Calculated properties

| formula | case | method | remark | thermochemical threshold at 0 K [eV] |
|---|---|---|---|---|
| gas-phase dissociative electron attachment e⁻ + Mo(iPrCp)2 → Mo(iPrCp)⁻ + iPrCp | - | ωB97M-V//ωB97X-D3(BJ) | not checked against measurements | 4.62 |
| the gas-phase ion-pair formation e⁻ + FeCp(SiH3)(CO)2 → Fe(SiH3)(CO)2⁺ + Cp⁻ + e⁻ | - | PBE0-D3(BJ)//ωB97X-D3(BJ) | not checked against measurements; the double hybrid and the other functionals disagree | 9.50 |
| process IrO2H(g) + e⁻ → IrO2(g) + H⁺(g) + 2e⁻ | - | ωB97M-V//ωB97X-D3(BJ) | not checked against measurements | 16.86 |
| gas-phase dissociative ionization e⁻ + dmap → (CH3)2NCH2CHO + CH3⁺ + 2 e⁻ | parent molecule: 1-dimethylamino-2-propoxyl radical | PBE0-D3(BJ)//ωB97X-D3(BJ) | not checked against measurements | 10.63 |
| the gas-phase dissociative ionization e⁻ + Ru(allyl)(cod) → Ru(cod)⁺ + allyl + 2 e⁻ | cod: 1,5-cyclooctadiene | ωB97M-V//ωB97X-D3(BJ) | not checked against measurements | 8.89 |
| the gas-phase dissociative ionization e⁻ + Si(O)H2 → Si(O)H + H⁺ + 2 e⁻ | - | ωB97M-V//ωB97X-D3(BJ) | not checked against measurements | 16.95 |
| gas-phase dissociative electron attachment e⁻ + SeMe(SH) → SeMe⁻ + SH | - | B2GP-PLYP-D3(BJ)//ωB97X-D3(BJ) | not checked against measurements | 0.68 |
| gas-phase ion-pair formation e⁻ + SiH(vinyl) → SiH⁺ + C2H3⁻ + e⁻ | - | PBE0-D3(BJ)//ωB97X-D3(BJ) | not checked against measurements | 11.08 |
| dissociation of an isolated HfH2Cl2 molecule into HfH2Cl and Cl⁻ upon capture of a free electron | - | B2GP-PLYP-D3(BJ)//ωB97X-D3(BJ) | not checked against measurements | 2.04 |
| formation of the NH3⁺/GeCl2⁻ ion pair in electron collisions with free GeCl2(NH3) molecules | - | r2SCAN-D4//ωB97X-D3(BJ) | not checked against measurements | 9.30 |
| I atom elimination from SiH2ClI upon gas-phase electron capture to leave the SiH2Cl⁻ anion | - | PBE0-D3(BJ)//ωB97X-D3(BJ) | not checked against measurements | 1.38 |
| gas-phase dissociative electron attachment e⁻ + PH2(iPr) → PH(iPr)⁻ + H | - | B2GP-PLYP-D3(BJ)//ωB97X-D3(BJ) | not checked against measurements | 2.40 |
| gas-phase dissociative ionization e⁻ + Hf(NMe2)(OH)2 → Hf(NMe2)(OH)⁺ + OH + 2 e⁻ | - | CCSD(T)//ωB97X-D3(BJ) | not checked against measurements | 11.62 |
| gas-phase electron-impact dissociative ionization RhHCl2 + e⁻ → RhHCl⁺ (rearranged) + Cl + 2e⁻ | - | r2SCAN-D4//ωB97X-D3(BJ) | not checked against measurements; a ground state's spin is unsure | 11.70 |
| gas-phase electron–MnI(CO) collision process yielding the Mn(CO)⁺ fragment ion, a neutral I atom and 2 free electrons | - | CCSD(T)//ωB97X-D3(BJ) | not checked against measurements; spin-contaminated | 9.48 |
| gas-phase dissociative ionization e⁻ + SnMe3(GeH3) → SnMe2(GeH3) + CH3⁺ + 2 e⁻ | - | r2SCAN-D4//ωB97X-D3(BJ) | not checked against measurements | 12.77 |
| gas-phase electron–CHClBr collision process yielding the CClBr⁺ fragment ion, a neutral H atom and 2 free electrons | - | CCSD(T)//ωB97X-D3(BJ) | not checked against measurements | 12.66 |
| H⁺ + Sn + 2e⁻ channel in the electron ionization of gas-phase SnH | - | PBE0-D3(BJ)//ωB97X-D3(BJ) | not checked against measurements; an atom's spin-orbit lowering may be too small | 16.10 |
| gas-phase dissociative ionization e⁻ + ZnMe2(NMe3) → ZnMe(NMe3) + CH3⁺ + 2 e⁻ | - | r2SCAN-D4//ωB97X-D3(BJ) | not checked against measurements | 13.08 |
| gas-phase electron–SiF2ClI collision process yielding the SiFClI⁺ fragment ion, a neutral F atom and 2 free electrons | - | r2SCAN-D4//ωB97X-D3(BJ) | not checked against measurements | 14.37 |
| the gas-phase dissociative electron attachment e⁻ + Sn(nBu)Cl3 → Sn(nBu)Cl2⁻ + Cl | - | r2SCAN-D4//ωB97X-D3(BJ) | not checked against measurements | 0.73 |
| gas-phase dissociative ionization e⁻ + BCl2(NEt2) → BCl2⁺ + NEt2 + 2 e⁻ | - | PBE0-D3(BJ)//ωB97X-D3(BJ) | not checked against measurements | 12.61 |
| gas-phase electron-impact dissociative ionization Ru(C2H4)(CO)3 + e⁻ → CO⁺ + Ru(C2H4)(CO)2 + 2e⁻ | - | r2SCAN-D4//ωB97X-D3(BJ) | not checked against measurements | 15.61 |
| dissociation of an isolated GaI3 molecule into GaI2 and I⁻ upon capture of a free electron | - | r2SCAN-D4//ωB97X-D3(BJ) | not checked against measurements | -0.27 |